First-principles data

Crystal & Space group & Functional & Volume per atom [Å3/atom] \\
\hline
AuBiW2O8 & #82 & MACE-MPA-0 (machine-learned potential) & 14.4 \\
CuAgHgGeSe3Te & #1 & DFT (PBEsol) & 25.5 \\